* Ga3AlP4 in P-43m, Cr on Ga's site, an ordered alloy: hybrid DFT (HSE06) shortest Cr–P separation, defect charge -2 2.41 Å, off-centre displacement of the Cr atom at charge -2 0.00 Å